DFT results

PET-OMat-S (machine-learned potential) predicts that AlGaIr<sub>4</sub>Be<sub>2</sub> [R-3m, no. 166] (-0.8% biaxial strain in the (0001) plane) has a strain energy per atom of 1.913 meV atom⁻¹ and a direction-averaged in-plane stress σ<sub>ip</sub> (positive for tension) of -3.070 GPa.
r²SCAN+rVV10 gives Zr<sub>2</sub>CaSrO<sub>6</sub> [Cmmm, no. 65] a theoretical minimum direct energy gap of 3.899 eV.
PBE gives TiBaO<sub>2</sub>Te [I4mm, no. 107] (remark: doubtful: it includes the strain energy of another functional's geometry) a formation energy of -2.07 eV/atom.
PBEsol predicts that CuIn2Te4 [I-4] (+2% biaxial strain in the (100) plane) has a DOS near E<sub>F</sub> (about ±0.2 eV) of 0.529 states/eV per atom, a strain energy per atom of 2.276 meV atom⁻¹ and a direction-averaged in-plane stress σ<sub>ip</sub> (positive for tension) of 0.648 GPa.
PBEsol gives cadmium germanium nitride (CdGeN<sub>2</sub>) [R3m, no. 160] (remark: doubtful) a d<sub>avg</sub> (Ge site to first-shell neighbours) of 1.756 angstrom.
PBEsol gives GaInPAs [R3m, no. 160] a formation energy of -0.26 eV/atom.
PBEsol gives GaInSc<sub>4</sub>N<sub>6</sub> [Cm, no. 8] an average distance from the Ga site to its 6 nearest neighbors of 2.203 angstrom.
PBE0@PBE gives a sheet of ZrS2 (-0.75% uniaxial strain along a shortest lattice vector) a theoretical energy gap of 2.80 eV.